- metallic rhodium (Rh) (Fm3̄m, cubic), (111) cleavage through a layer of substitutional Cd on Rh sites, Cd coverage 4.0 atoms nm⁻² or 1 per 4 primitive 1×1 cells, no net cell charge, cleavage through a 2.19 Å interlayer gap: DFT-r2SCAN (remark: r2SCAN probably overstates the clean faces' magnetism) unrelaxed separation energy at an opening displacement of 0.25 Å 0.389 J/m^2, unrelaxed separation energy at an opening displacement of 0.45 Å 0.965 J/m^2, unrelaxed separation energy at an opening displacement of 0.65 Å 1.561 J/m^2, unrelaxed separation energy at an opening displacement of 0.9 Å 2.216 J/m^2, unrelaxed separation energy at an opening displacement of 1.4 Å 3.129 J/m^2, unrelaxed separation energy at an opening displacement of 2.2 Å 3.781 J/m^2
- cobalt disilicide (CoSi₂) (Fm3̄m, cubic), (111) cleavage through a layer of substitutional C on Si sites, fluorite (C1) structure, 2.05 C atoms/nm², i.e. 1 per 4 primitive cells of the cleavage plane, no net charge in the cell, fracture between atomic planes separated by 1.53 Å, both surfaces terminated by Si: DFT-r2SCAN (remark: r2SCAN probably overstates the clean faces' magnetism) rigid separation energy in the large-separation limit 3.573 J/m^2